DFT results

Within r2SCAN, NiTiO3 [R3] (remark: doubtful: two programs disagree under PBEsol) is found to have a configurational energy relative to the ordered R32 structure containing 88% unlike pairs of 16.07 meV per atom.